According to PBEsol, Ga₂PSb (Cm, No. 8) has an energy of formation of -0.2 eV/atom.

At the RPA@r2SCAN level, WPtNi (I4mm, No. 107) shows an energy of formation of -0.1 eV/atom.

According to PBEsol, LiAg₂NbS₄ (P-42m, No. 111) has an energy of formation of -0.7 eV/atom.

According to optB88-vdW, Ti₂MoC (C2/m, No. 12) (remark: doubtful: it includes the strain energy of another functional's geometry) has an energy of formation of -0.5 eV/atom.

At the PBEsol level, Ag₂HgZrTe₄ (I-42m, No. 121) shows an energy of formation of -0.2 eV/atom.

At the WC level, Zr2Ni2GeSi (P4mm) (remark: doubtful: it includes the strain energy of another functional's geometry) shows an energy of formation of -0.9 eV/atom.

At the PBEsol level, Mg2LaCu2 (I4/mmm) shows an energy of formation of -0.1 eV/atom.

According to LDA, HgCd₆SeTe₆ (R3m, No. 160) has an energy of formation of -0.3 eV/atom.

According to SevenNet-0 (machine-learned potential), Y2Sc6O (Fm-3m) has an energy of formation of -0.5 eV/atom.

According to r2SCAN, Ca₂BiSbO₆ (R-3, No. 148) has an energy of formation of -2.2 eV/atom.

According to r2SCAN, Lu₂Co₂Al (Immm, No. 71) has an energy of formation of -0.3 eV/atom.

At the vdW-DF-cx level, Ag₄CaBi₂ (R-3m, No. 166) (remark: doubtful: it includes the strain energy of another functional's geometry) shows an energy of formation of -0.2 eV/atom.

At the PET-MAD-S 1.6 (machine-learned potential) level, MgBeZnTe₃ (P3m1, No. 156) shows an energy of formation of -0.7 eV/atom.

At the MACE-MPA-0 (machine-learned potential) level, Sc2Cu2Zn (Immm) shows an energy of formation of -0.3 eV/atom.

At the HSE06 level, Pb₄MgS₅ (R-3m, No. 166) shows an energy of formation of -0.7 eV/atom.

At the PET-OMAD-S (machine-learned potential) level, VMoSiGe (Pmm2) shows an energy of formation of -0.2 eV/atom.